Computed values

Crystal  Symmetry  Case  Method  Remark  Result
RuRh2Al3  P4/mmm  -  optB86b-vdW  -  near-Fermi-level density of states (DOS, window half-width ≈ 0.4 eV) 0.308 states/eV per atom
FeNi2  P-62m  neutral Fe vacancy defect (site 1 of 2), 27-atom simulation cell  BEEF-vdW  -  near-Fermi-level density of states (DOS, window half-width ≈ 0.4 eV) 0.956 states/eV per atom; spin polarization near the Fermi level -55.43 %; net spin magnetization integrated over the cell 33 Bohr magnetons; largest atomic spin magnetic moment 2.861 Bohr magnetons
Ta16Ru2C9  C2/m  near configuration  DFT-r2SCAN  -  near-Fermi-level density of states (DOS, window half-width ≈ 0.4 eV) 0.400 states/eV per atom; defect pairing energy (negative when pairing is favourable) 0.156 eV
Y3RhSi3  P-1  -  optB88-vdW  -  near-Fermi-level density of states (DOS, window half-width ≈ 0.4 eV) 0.601 states/eV per atom
TaNbMo6  P4/mmm  neutral Nb antisite on the Mo site (site 3 of 3), 32-atom simulation cell  mBEEF  -  near-Fermi-level density of states (DOS, window half-width ≈ 0.4 eV) 0.532 states/eV per atom
Cd4HgO5  C2/m  Cl on the O site (next to 6 Cd), 1-in-15 replacement  r2SCAN+D3(BJ)-ATM  -  near-Fermi-level density of states (DOS, window half-width ≈ 0.4 eV) 0.045 states/eV per atom
Zr2S  P-3m1  -  DFT-r2SCAN  -  near-Fermi-level density of states (DOS, window half-width ≈ 0.4 eV) 0.433 states/eV per atom
BaLa2Mn2O7  I4/mmm  neutral Ba antisite on the La site, 24-atom simulation cell  r2SCAN+rVV10  -  near-Fermi-level density of states (DOS, window half-width ≈ 0.4 eV) 0.089 states/eV per atom; spin polarization near the Fermi level 99.97 %; net spin magnetization integrated over the cell 15 Bohr magnetons; largest atomic spin magnetic moment 3.449 Bohr magnetons
Cu3Au-type PtNi3  -  Ga on the Ni site, 1-in-24 replacement  DFT-PBEsol  -  near-Fermi-level density of states (DOS, window half-width ≈ 0.4 eV) 1.475 states/eV per atom; spin polarization near the Fermi level -47.47 %; net spin magnetization integrated over the cell 16.89 Bohr magnetons; largest atomic spin magnetic moment 0.688 Bohr magnetons
TiMoN  P4/nmm  W on the Mo site, 1-in-8 replacement  DFT-PBEsol  -  near-Fermi-level density of states (DOS, window half-width ≈ 0.4 eV) 0.576 states/eV per atom
Y2SiS  I41/amd  -  DFT-HSE06  -  near-Fermi-level density of states (DOS, window half-width ≈ 0.4 eV) 0.156 states/eV per atom; Hill shear modulus 55.23 GPa; aggregate Young's modulus Y (VRH) 134.0 GPa; C11 192.7 GPa; C12 24.34 GPa; C13 22.59 GPa
Mg2PdGa8  P4/mmm  neutral Ga vacancy defect (site 2 of 3), 33-atom simulation cell  DFT-HSE06  -  near-Fermi-level density of states (DOS, window half-width ≈ 0.4 eV) 0.305 states/eV per atom
VNi7  Fm-3m  -  DFT-r2SCAN  doubtful  near-Fermi-level density of states (DOS, window half-width ≈ 0.4 eV) 1.075 states/eV per atom; spin polarization near the Fermi level -62.16 %; largest atomic spin magnetic moment 0.970 Bohr magnetons
BaAlP2O8  P-3m1  neutral H at an interstitial site, 36-atom simulation cell  DFT-r2SCAN  -  near-Fermi-level density of states (DOS, window half-width ≈ 0.4 eV) 0.415 states/eV per atom
Ti5NbNi6Ag3  Cm  near configuration  DFT-PBEsol  -  near-Fermi-level density of states (DOS, window half-width ≈ 0.4 eV) 0.868 states/eV per atom; defect pairing energy (negative when pairing is favourable) 0.025 eV
hexagonal tantalum diboride  -  -  AM05  -  near-Fermi-level density of states (DOS, window half-width ≈ 0.4 eV) 0.323 states/eV per atom